crystal  system  functional  remark  initial average ICOHP of the back bonds to germanium and silicon left intact by the modification, for surface silicon that binds 1 of the introduced hydrogen atoms [eV]  ⟨ICOHP⟩ after modification (intact back bonds to Ge and Si, surface Si with 1 added H) [eV]
initially bare Si0.5Ge0.5(100), with buckled dimers (p(2×2)), after adsorbing 4.9 HCl per nm²  1.23 nm² cell  r2SCAN+rVV10  a rebuilt layer, which a real surface needn't reach; from a provisional projection; one random arrangement of the alloy  -5.48  -5.43